Simulation summary

Calculations on an Y–N defect pair (YHf–NO) in ferroelectric orthorhombic HfO$_2$ (in its lowest form at each charge) with DD-r2SCAN (remark: not checked against measurements) yield a relaxation volume in charge state 0 of 10.5 Å^3, a dE_f/dε for biaxial strain in the (001) plane, tension positive, q = 0 of -162 meV/% and a strain coefficient of the formation energy for uniaxial stress along [100], tension positive, charge state q = 0 of 35 meV/%.
With HSE06, we obtain for a vacancy–Ga defect pair (VCa–GaCa) in CaF$_2$ [No. 225] (in the lowest form on its migration path) (remark: a rival form or path lies close; not checked against measurements) a relaxation volume in charge state -1 with the Fermi level at the valence band maximum of 11.1 Å^3 and a relaxation volume in charge state -1 with the Fermi level at the conduction band minimum of -1.1 Å^3.